Simulation summary

r²SCAN+rVV10 run on cubic KCl(100) grown on cubic SnTe(100), lattice match 2 finished: work per unit area to separate the interface into two free surfaces = 0.236 J/m², shortest film–substrate distance = 3.18 angstrom, potential step due to the interface dipole = -0.531 eV
r²SCAN+rVV10 run on cubic Co₂FeAl(100) grown on cubic HoTl(100) finished: work per unit area to separate the interface into two free surfaces = 3.87 J/m², shortest film–substrate distance = 2.48 angstrom, work function difference (Co₂FeAl minus HoTl) = 0.710 eV
r²SCAN+rVV10 run on orthorhombic YGe(010) grown on hexagonal YSi₂(101̄1) finished: work per unit area to separate the interface into two free surfaces = 1.73 J/m², shortest film–substrate distance = 2.50 angstrom, work function difference (YGe minus YSi₂) = -1.45 eV
r²SCAN+rVV10 run on I4/mcm Ta5Si3(211) on C2/m As2Te3(001) (remark: this method failed a lab check: work of separation) finished: work per unit area to separate the interface into two free surfaces = 2.61 J/m²
r²SCAN+rVV10 run on P21/c Pt5Se4(001) on Pm-3m CoAl(110) finished: work per unit area to separate the interface into two free surfaces = 2.06 J/m², shortest film–substrate distance = 2.34 angstrom, work function difference (Pt₅Se₄ minus CoAl) = 0.331 eV
r²SCAN+rVV10 run on trigonal Ag₂BaS₂(0001) grown on rhombohedral Bi₂Te₂Se(0001) finished: work per unit area to separate the interface into two free surfaces = 0.527 J/m², shortest film–substrate distance = 2.85 angstrom, potential step due to the interface dipole = 0.488 eV
r²SCAN+rVV10 run on Im-3m Li(111) on Fm-3m AcH2(111) finished: work per unit area to separate the interface into two free surfaces = 0.948 J/m², shortest film–substrate distance = 1.86 angstrom, work function difference (Li minus AcH₂) = 0.571 eV
r²SCAN+rVV10 run on monoclinic Li₃TaO₄(001) grown on cubic FeSi(100) finished: work per unit area to separate the interface into two free surfaces = 1.91 J/m², shortest film–substrate distance = 1.78 angstrom, potential step due to the interface dipole = -1.16 eV
r²SCAN+rVV10 run on P63/mmc La(0001) on Pnma Ni2Ge(001) finished: work per unit area to separate the interface into two free surfaces = 3.52 J/m², shortest film–substrate distance = 2.57 angstrom, work function difference (La minus Ni₂Ge) = -1.56 eV
r²SCAN+rVV10 run on tetragonal In(101) grown on monoclinic NbTe₂(201̄) finished: work per unit area to separate the interface into two free surfaces = 0.620 J/m², shortest film–substrate distance = 3.08 angstrom, work function difference (In minus NbTe₂) = -1.07 eV
r²SCAN+rVV10 run on cubic BaNbO₃(100) grown on orthorhombic SrRuO₃(010) finished: work per unit area to separate the interface into two free surfaces = 3.49 J/m², shortest film–substrate distance = 2.19 angstrom, work function difference (BaNbO₃ minus SrRuO₃) = -2.31 eV
r²SCAN+rVV10 run on cubic InP(110) grown on hexagonal Ba₄Ta₂O₉(101̄0) finished: work per unit area to separate the interface into two free surfaces = 0.713 J/m², shortest film–substrate distance = 2.14 angstrom, potential step due to the interface dipole = 2.04 eV
r²SCAN+rVV10 run on cubic AlSb(110) grown on cubic LiI(100) finished: work per unit area to separate the interface into two free surfaces = 0.320 J/m², shortest film–substrate distance = 2.72 angstrom, potential step due to the interface dipole = 1.51 eV
r²SCAN+rVV10 run on I-4 BAsO4(100) on Fd-3m Ge(110) finished: work per unit area to separate the interface into two free surfaces = 0.597 J/m², shortest film–substrate distance = 1.79 angstrom, potential step due to the interface dipole = 1.01 eV
r²SCAN+rVV10 run on tetragonal PbTiO₃(210) grown on tetragonal BiOF(001) finished: work per unit area to separate the interface into two free surfaces = 1.07 J/m², shortest film–substrate distance = 2.03 angstrom, potential step due to the interface dipole = 0.598 eV
r²SCAN+rVV10 run on orthorhombic ZnCl₂(100) grown on orthorhombic InI(001) finished: work per unit area to separate the interface into two free surfaces = 0.513 J/m², shortest film–substrate distance = 2.60 angstrom, potential step due to the interface dipole = 1.04 eV
r²SCAN+rVV10 run on Pnma SnSe(100) on P42/mnm TiO2(100) finished: work per unit area to separate the interface into two free surfaces = 0.337 J/m², shortest film–substrate distance = 2.61 angstrom, potential step due to the interface dipole = -0.835 eV
r²SCAN+rVV10 run on cubic Cu(110) grown on rhombohedral CaUO₄(101̄1) (remark: this method failed a lab check: work of separation) finished: work per unit area to separate the interface into two free surfaces = 1.20 J/m²
r²SCAN+rVV10 run on tetragonal ZrO₂(100) grown on tetragonal PdS(101) finished: work per unit area to separate the interface into two free surfaces = 1.18 J/m², shortest film–substrate distance = 2.05 angstrom, potential step due to the interface dipole = -0.979 eV
r²SCAN+rVV10 run on cubic Au(100) grown on monoclinic Pb₂O₃(101̄) (remark: this method failed a lab check: work of separation) finished: work per unit area to separate the interface into two free surfaces = 1.15 J/m²
r²SCAN+rVV10 run on cubic Gd₂Sn₂O₇(110) grown on orthorhombic GdGaO₃(100) finished: work per unit area to separate the interface into two free surfaces = 1.20 J/m², shortest film–substrate distance = 2.12 angstrom, potential step due to the interface dipole = -0.570 eV
r²SCAN+rVV10 run on hexagonal C(0001) grown on tetragonal Ba₃In₂O₆(001) (remark: this method failed a lab check: work of separation) finished: work per unit area to separate the interface into two free surfaces = 0.391 J/m²
r²SCAN+rVV10 run on orthorhombic ZnCl₂(110) grown on 4H SiC(101̄0) finished: work per unit area to separate the interface into two free surfaces = 1.23 J/m², shortest film–substrate distance = 1.84 angstrom, potential step due to the interface dipole = 0.684 eV
r²SCAN+rVV10 run on tetragonal BaAu₂O₄(110) grown on rhombohedral Al₂O₃(011̄2) finished: work per unit area to separate the interface into two free surfaces = 1.57 J/m², shortest film–substrate distance = 1.80 angstrom, potential step due to the interface dipole = 0.0203 eV